First-principles data

Tl2PbS2 [R-3m] by r2SCAN -> net spin moment 0.00 μB/atom